According to HISS, Si on Hf's site near the interface of monoclinic HfO2(001) on amorphous SiO2 (site bonded to 7 O atoms, 3.9 Å on the monoclinic HfO₂ side of interface 1) (remark: one site in one model; the same calculation in HSE06 missed its lab check) has a thermodynamic transition level ε(0/-2) referenced to the valence band maximum of monoclinic HfO₂ of 5.68 eV.